Computed values

formula & space group & case & functional & remark & result \\
\hline
Li2W2O7 & P-1 & Nb(W), site 2i at 0.19 0.95 0.84 & r²SCAN with HSE06 band edges & - & ZPL of the conduction-band-to-defect transition (initial charge state 0) 3.48 eV; Franck-Condon shift d_FC for capture of an electron by a center of charge 0 1.36 eV; mean phonon energy ħω for electron capture at q = 0 61 meV; HR factor S, lower limit (e⁻ capture, charge state 0) 22.2; classical electron capture barrier ΔE_b (initial charge 0) 0.82 eV; photoluminescence peak energy for radiative recombination of a conduction-band electron with the defect in charge state 0 2.11 eV \\
Sr2TiO(PO4)2 & Cc & La on Sr's site, site 4a at 0 0.38 0.5 & r²SCAN with HSE06 band edges & further charges may be stable & ZPL energy for hole capture by the 0 charge state 3.49 eV; E_rel (h⁺ capture at q = 0) 0.90 eV; mean phonon energy E_ph for capture of a hole by the 0 charge state 92 meV; Huang–Rhys factor (lower bound) for hole capture in the 0 charge state 9.8; classical hole capture barrier from the configuration coordinate diagram (initial charge 0) 1.86 eV; peak photon energy emitted if hole capture by the 0 charge state is radiative 2.59 eV \\